Calculated properties

Calculations on hexagonal SrTa₄O₁₁ in P6₃22, no. 182 with AM05 yield a theoretical largest spacing between adjacent energy levels near the Fermi level of 3.550 eV and a theoretical gap between the highest occupied and lowest unoccupied levels of 3.550 eV.